Cs₂LuMg₂ScSe₆ [#14] / G0W0@r2SCAN / calculated G₀W₀ quasiparticle band gap: 3.89 eV
Ta₂WMo₂O₁₄ [#2] / G0W0@r2SCAN / calculated G₀W₀ quasiparticle band gap: 3.64 eV
Sc₄C₃ [#220] / G0W0@r2SCAN / calculated G₀W₀ quasiparticle band gap: 0.99 eV
Mg₂ScO₂(BO₃) [#10] / G0W0@r2SCAN / calculated G₀W₀ quasiparticle band gap: 6.63 eV